| formula | symmetry | functional | result |
|---|---|---|---|
| tetragonal Pd9Zn2Sb | P4/mmm | r2SCAN | number of electrons in occupied 4d states per Pd atom 9.4; centroid of the occupied Pd 4d PDOS (EF = 0) -2.64 eV; number of electrons in occupied 3d states per Zn atom 10; centroid of the occupied Zn 3d PDOS (EF = 0) -6.90 eV; number of electrons in occupied 5s states per Sb atom 1.6; centroid of the occupied Sb 5s PDOS (EF = 0) -9.66 eV |
| C24H32N2O4 | P-1 | r²SCAN+rVV10 | number of electrons in occupied 2p states per C atom 2.8; carbon 2p band centre (filled states only, valence band top at zero) -5.27 eV; number of electrons in occupied 1s states per H atom 0.7; hydrogen 1s band centre (filled states only, valence band top at zero) -5.66 eV; number of electrons in occupied 2p states per O atom 4.5; oxygen 2p band centre (filled states only, valence band top at zero) -4.96 eV |
| orthorhombic LiCoAsO4 (lithium cobalt arsenate) | Pnma | r²SCAN+U | number of electrons in occupied 2p states per O atom 5.1; oxygen 2p band centre (filled states only, valence band top at zero) -3.57 eV |
| orthorhombic Ba2InSbS5 | Cmc2_1 | r²SCAN+rVV10 | number of electrons in occupied 5p states per Ba atom 6.0; barium 5p band centre (filled states only, valence band top at zero) -12.44 eV; number of electrons in occupied 5s states per In atom 1.0; indium 5s band centre (filled states only, valence band top at zero) -6.65 eV; number of electrons in occupied 5p states per In atom 1.6; number of electrons in occupied 5s states per Sb atom 1.9 |
| MgTaB4 | P6/mmm | r2SCAN | number of electrons in occupied 5d states per Ta atom 3.8; centroid of the occupied Ta 5d PDOS (EF = 0) -4.41 eV; number of electrons in occupied 2p states per B atom 2.7; centroid of the occupied B 2p PDOS (EF = 0) -5.20 eV |
| tetragonal Y2PdGa12 | P4/nbm | r2SCAN | number of electrons in occupied 4d states per Y atom 2.1; centroid of the occupied Y 4d PDOS (EF = 0) -2.75 eV; number of electrons in occupied 4d states per Pd atom 9.2; centroid of the occupied Pd 4d PDOS (EF = 0) -4.42 eV; number of electrons in occupied 4s states per Ga atom 1.0; centroid of the occupied Ga 4s PDOS (EF = 0) -6.79 eV |
| Pd2Bi | I4/mmm | r2SCAN | number of electrons in occupied 4d states per Pd atom 9.4; centroid of the occupied Pd 4d PDOS (EF = 0) -2.62 eV; number of electrons in occupied 6s states per Bi atom 1.8; centroid of the occupied Bi 6s PDOS (EF = 0) -11.07 eV; number of electrons in occupied 6p states per Bi atom 3.0; centroid of the occupied Bi 6p PDOS (EF = 0) -3.90 eV |
| hexagonal Sc3C2Sb | P6_3/mmc | r2SCAN | number of electrons in occupied 3d states per Sc atom 1.7; number of electrons in occupied 2p states per C atom 3.5; centroid of the occupied C 2p PDOS (EF = 0) -1.11 eV; number of electrons in occupied 5s states per Sb atom 1.7; centroid of the occupied Sb 5s PDOS (EF = 0) -9.20 eV; number of electrons in occupied 5p states per Sb atom 3.5 |
| LaSnOTe2 | P4/nmm | r²SCAN+rVV10 | number of electrons in occupied 5p states per Sn atom 2.1; centroid of the occupied Sn 5p PDOS (EF = 0) -3.83 eV; number of electrons in occupied 2p states per O atom 4.7; centroid of the occupied O 2p PDOS (EF = 0) -3.23 eV; number of electrons in occupied 5s states per Te atom 1.8; centroid of the occupied Te 5s PDOS (EF = 0) -10.82 eV |
| Ba6Sr3Ir | Cmcm | r2SCAN | number of electrons in occupied 5p states per Ba atom 6.0; centroid of the occupied Ba 5p PDOS (EF = 0) -14.44 eV; number of electrons in occupied 5d states per Ir atom 8.9; centroid of the occupied Ir 5d PDOS (EF = 0) -1.92 eV |
| monoclinic C19H19NO | Cc | r²SCAN+rVV10 | number of electrons in occupied 2p states per C atom 2.9; carbon 2p band centre (filled states only, valence band top at zero) -4.64 eV; number of electrons in occupied 1s states per H atom 0.7; hydrogen 1s band centre (filled states only, valence band top at zero) -5.33 eV; number of electrons in occupied 2p states per O atom 4.4; oxygen 2p band centre (filled states only, valence band top at zero) -4.56 eV |
| monoclinic C3H9NOSi | P2_1/c | r²SCAN+rVV10 | number of electrons in occupied 2p states per C atom 2.9; carbon 2p band centre (filled states only, valence band top at zero) -4.32 eV; number of electrons in occupied 2p states per O atom 4.6; oxygen 2p band centre (filled states only, valence band top at zero) -3.67 eV |
| triclinic Y(SeO3)F | P-1 | r2SCAN | number of electrons in occupied 4d states per Y atom 1.1; yttrium 4d band centre (filled states only, valence band top at zero) -3.50 eV; number of electrons in occupied 4p states per Se atom 2.1; selenium 4p band centre (filled states only, valence band top at zero) -4.69 eV; number of electrons in occupied 2p states per O atom 4.9; oxygen 2p band centre (filled states only, valence band top at zero) -2.51 eV |
| trigonal CsAgB2Cl8 | P-3 | r²SCAN+rVV10 | number of electrons in occupied 5p states per Cs atom 6.0; cesium 5p band centre (filled states only, valence band top at zero) -6.45 eV; number of electrons in occupied 4d states per Ag atom 9.9; silver 4d band centre (filled states only, valence band top at zero) -1.50 eV; number of electrons in occupied 2p states per B atom 2.1; number of electrons in occupied 3p states per Cl atom 5.3 |
| hexagonal LaMgTl | P-62m | r2SCAN | number of electrons in occupied 5d states per La atom 2.2; centroid of the occupied La 5d PDOS (EF = 0) -1.78 eV; number of electrons in occupied 4f states per La atom 0.1; centroid of the occupied La 4f PDOS (EF = 0) -1.12 eV; number of electrons in occupied 6s states per Tl atom 1.4; centroid of the occupied Tl 6s PDOS (EF = 0) -7.01 eV |
| triclinic Mn6O7F5 | P1 | r²SCAN+U | number of electrons in occupied 3d states per Mn atom 4.8; manganese 3d band centre (filled states only, valence band top at zero) -3.35 eV; number of electrons in occupied 2p states per O atom 5.0; oxygen 2p band centre (filled states only, valence band top at zero) -2.75 eV; number of electrons in occupied 2p states per F atom 5.6; fluorine 2p band centre (filled states only, valence band top at zero) -4.70 eV |
| TiPd4Au2 | C2/m | r2SCAN | number of electrons in occupied 3d states per Ti atom 2.6; centroid of the occupied Ti 3d PDOS (EF = 0) -2.49 eV; number of electrons in occupied 4d states per Pd atom 9.3; centroid of the occupied Pd 4d PDOS (EF = 0) -2.88 eV; number of electrons in occupied 5d states per Au atom 9.7; centroid of the occupied Au 5d PDOS (EF = 0) -4.53 eV |
| tetragonal LaIrAuGa2 | P4/nmm | r2SCAN | number of electrons in occupied 5d states per Au atom 9.6; centroid of the occupied Au 5d PDOS (EF = 0) -4.91 eV; number of electrons in occupied 4s states per Ga atom 1.2; centroid of the occupied Ga 4s PDOS (EF = 0) -6.72 eV; number of electrons in occupied 4p states per Ga atom 2.1; centroid of the occupied Ga 4p PDOS (EF = 0) -3.15 eV |
| I-type YbIr2Si2 | - | r2SCAN | number of electrons in occupied 3p states per Si atom 2.8; centroid of the occupied Si 3p PDOS (EF = 0) -4.57 eV |
| monoclinic Sc6SnAs2Se3 | C2/m | r2SCAN | number of electrons in occupied 3d states per Sc atom 1.8; centroid of the occupied Sc 3d PDOS (EF = 0) -3.00 eV; number of electrons in occupied 5s states per Sn atom 1.4; centroid of the occupied Sn 5s PDOS (EF = 0) -7.73 eV; number of electrons in occupied 5p states per Sn atom 3.3; centroid of the occupied Sn 5p PDOS (EF = 0) -2.06 eV |
| orthorhombic La3Co3Zn | Cmcm | r2SCAN | number of electrons in occupied 5d states per La atom 2.5; centroid of the occupied La 5d PDOS (EF = 0) -1.85 eV; number of electrons in occupied 4f states per La atom 0.2; centroid of the occupied La 4f PDOS (EF = 0) -1.36 eV; number of electrons in occupied 3d states per Co atom 7.8; centroid of the occupied Co 3d PDOS (EF = 0) -2.09 eV |
| PuHBr4 | P-1 | r²SCAN+rVV10 | number of electrons in occupied 6d states per Pu atom 1.8; number of electrons in occupied 5f states per Pu atom 5.3; plutonium 5f band centre (filled states only, valence band top at zero) -0.65 eV; number of electrons in occupied 1s states per H atom 0.6; hydrogen 1s band centre (filled states only, valence band top at zero) -6.29 eV; number of electrons in occupied 4p states per Br atom 5.2 |
| C16H10AuN6NaS6 | P21/c | r²SCAN+rVV10 | number of electrons in occupied 5d states per Au atom 9.1; gold 5d band centre (filled states only, valence band top at zero) -5.02 eV; number of electrons in occupied 2p states per C atom 2.7; carbon 2p band centre (filled states only, valence band top at zero) -5.87 eV; number of electrons in occupied 2p states per N atom 3.6; nitrogen 2p band centre (filled states only, valence band top at zero) -4.45 eV |
| monoclinic TiNb2 | C2/m | r2SCAN | number of electrons in occupied 3d states per Ti atom 2.8; centroid of the occupied Ti 3d PDOS (EF = 0) -1.35 eV; number of electrons in occupied 4d states per Nb atom 4.4; centroid of the occupied Nb 4d PDOS (EF = 0) -1.66 eV |
| tetragonal LaGa2 | I4_1/amd | r2SCAN | number of electrons in occupied 4p states per Ga atom 2.2; centroid of the occupied Ga 4p PDOS (EF = 0) -2.26 eV |
| hexagonal Pt2SnSb | P-6m2 | r2SCAN | number of electrons in occupied 5d states per Pt atom 9.0; centroid of the occupied Pt 5d PDOS (EF = 0) -3.91 eV; number of electrons in occupied 5s states per Sn atom 1.5; centroid of the occupied Sn 5s PDOS (EF = 0) -7.89 eV; number of electrons in occupied 5p states per Sn atom 2.5; centroid of the occupied Sn 5p PDOS (EF = 0) -3.97 eV |
| RbHg2Br4 | P1 | r²SCAN+rVV10 | number of electrons in occupied 4p states per Rb atom 6.0; rubidium 4p band centre (filled states only, valence band top at zero) -9.62 eV; number of electrons in occupied 5d states per Hg atom 10; mercury 5d band centre (filled states only, valence band top at zero) -5.60 eV; number of electrons in occupied 4p states per Br atom 5.6; bromine 4p band centre (filled states only, valence band top at zero) -1.50 eV |
| cubic EuCrAmSnO6 | F-43m | r²SCAN+U | number of electrons in occupied 5d states per Eu atom 0.9; centroid of the occupied Eu 5d PDOS (EF = 0) -4.32 eV; number of electrons in occupied 4f states per Eu atom 6.7; centroid of the occupied Eu 4f PDOS (EF = 0) -0.51 eV; number of electrons in occupied 3d states per Cr atom 4.1; centroid of the occupied Cr 3d PDOS (EF = 0) -3.17 eV |
| hexagonal La10Bi3Sb3 | P-62m | r²SCAN+rVV10 | number of electrons in occupied 5d states per La atom 2.2; centroid of the occupied La 5d PDOS (EF = 0) -1.64 eV; number of electrons in occupied 4f states per La atom 0.1; centroid of the occupied La 4f PDOS (EF = 0) -1.57 eV; number of electrons in occupied 6s states per Bi atom 1.6; centroid of the occupied Bi 6s PDOS (EF = 0) -10.94 eV |
| MnNi4Cu3 | P2/c | r2SCAN | number of electrons in occupied 3d states per Mn atom 5.7; centroid of the occupied Mn 3d PDOS (EF = 0) -2.87 eV; number of electrons in occupied 3d states per Ni atom 8.9; centroid of the occupied Ni 3d PDOS (EF = 0) -1.88 eV; number of electrons in occupied 3d states per Cu atom 9.7; centroid of the occupied Cu 3d PDOS (EF = 0) -3.14 eV |
| monoclinic In2TiF8 | C2/m | r²SCAN+U+rVV10 | number of electrons in occupied 2p states per F atom 5.5; fluorine 2p band centre (filled states only, valence band top at zero) -4.05 eV |
| trigonal LaAgAu2Al2 | P-3m1 | r2SCAN | number of electrons in occupied 5d states per La atom 2.1; centroid of the occupied La 5d PDOS (EF = 0) -2.30 eV; number of electrons in occupied 4f states per La atom 0.2; centroid of the occupied La 4f PDOS (EF = 0) -2.05 eV; number of electrons in occupied 4d states per Ag atom 9.8; centroid of the occupied Ag 4d PDOS (EF = 0) -5.42 eV |